Calculated properties

With r2SCAN+rVV10, we obtain for TaMoReS6 in P1 an area-normalized exfoliation energy of 22.4 meV/Å^2 and an exfoliation energy per unit area without the van der Waals term of 3.15 meV/Å^2.
Calculations on In on Si's site in CdZnSi2P4 in I-4 with the study of a defect (r2SCAN, along one configuration coordinate) yield a full width at half-maximum (FWHM) of the defect-related PL band at 300 K of 0.16 eV.
Calculations on Ta4In in C2/m with DFT (r2SCAN) yield a V/N of 18.7 A^3/atom.
With r2SCAN+rVV10, we obtain for pyrochlore La2Hf2O7 in Fd-3m a shear modulus of 96 GPa and a Young's modulus E of 244 GPa.
Calculations on the Sc2NiSi(110) surface in Fm-3m (nonmagnetic calculation) with r2SCAN+rVV10 yield a work function Φ of 3.46 eV.
With r2SCAN+D4, we obtain for Zr2Se3S3 in Pm an enthalpy of formation of -1.36 eV per atom.
With DFT (r2SCAN), we obtain for Ti4TaGe3 in I4/mcm a ρ_calc of 7.60 g/cm^3, an E_compound − E_competing phases of 23 meV/atom, a cohesive energy of 5.45 eV per atom and a N(E_F) of 0.67 per eV per atom.
Calculations on the Ba3CuZn3(001) surface in Imm2 with DFT (r2SCAN) (remark: on the first side of (001), next to Ba and Zn) yield a r2SCAN H2(g) dissociative chemisorption barrier of 0.188 eV, a TS energy for H2 bond scission calculated with the r2SCAN meta-GGA of 0.19 eV and a r²SCAN co-adsorption energy of adjacent H2 fragments of -0.75 eV.
With DFT (PBEsol), we obtain for the Zr4CN3(01-18) surface in R-3m a surface energy per unit area of 1.67 J/m^2.
Calculations on ScZr3N in Pm-3m with DFT (r2SCAN) yield a shear modulus of 64 GPa and a Young's modulus E of 165 GPa.
Calculations on RaPbCl2F2 in P4mm with hybrid DFT (HSE06) yield a calculated min. direct gap of 5.20 eV, a calculated band gap including spin-orbit coupling of 4.58 eV, a ρ_calc of 6.50 g/cm^3 and an E_compound − E_competing phases of 26 meV/atom.
Calculations on CuCd2GaS4 in Cm with hybrid DFT (HSE06) yield a calculated min. direct gap of 1.27 eV, a calculated band gap including spin-orbit coupling of 1.25 eV, a ρ_calc of 4.39 g/cm^3 and an E_compound − E_competing phases of 67 meV/atom.
Calculations on AgZn2GaSe4 in I-42m with DFT (r2SCAN) yield a calculated min. direct gap of 1.27 eV.
Calculations on Ca5Al2Sb6 in Pbam with DFT (r2SCAN) yield a r2SCAN electronic dielectric constant of 11.69.
With DFT (r2SCAN), we obtain for a neutral vacant oxygen site (Va_O) in perovskite SmRhO3 (remark: 4f moments left out) a change in total supercell magnetisation on introducing a vacancy of 0.00 μB.
With DFT (r2SCAN), we obtain for K2Ir3O8 in C2/m a bulk modulus B_0 of 74 GPa.